compound	symmetry	case	observed	functional	remark	result
Nb3Te4	P63/m	(0001) surface, 7.3 Å film	-	optB88-vdW	-	density of states within about 0.2 eV of the Fermi level 0.696 states/eV per atom
MoTaN2 (10-10) surface	P-3m1	thickness t = 10.0 Å	-	DFT (PBEsol)	-	work function 4.3 eV
Sb4AsTe4Br	-	neutral V_Sb defect (site 4 of 4) in a sheet, periodic cell with 20 atoms	-	DFT (PBEsol)	doubtful	work function 4.9 eV
defect chalcopyrite zinc gallium telluride	-	neutral V_Ga defect (site 2 of 2), periodic cell with 35 atoms	undoped ZnGa2Te4 (defect chalcopyrite, I-4): band gap 1.35 eV (298 K, structure uncertain)	DFT (PBE)	-	calculated gap between filled and empty levels 0.197 eV; calculated widest gap near the Fermi level 0.241 eV
AuPt	P4/mmm	-	-	r2SCAN meta-GGA	-	volume 16 Å³/atom
InAlO3	R3	-	-	SevenNet-0 (machine-learned potential)	-	volume 11 Å³/atom
ceria (CeO2)	I41/amd	(100) slab, thickness t = 8.5 Å	bulk CeO2 (Fm-3m): band gap 3.2 eV (approximate value)	HSE06 hybrid DFT	-	calculated band gap 3.5 eV
Ca4SrBaF12	C2/m	-	-	WC	doubtful: it includes the strain energy of another functional's geometry	energy of mixing from BaCa2F6 and SrCa2F6 in the Immm structure 2.032 meV/atom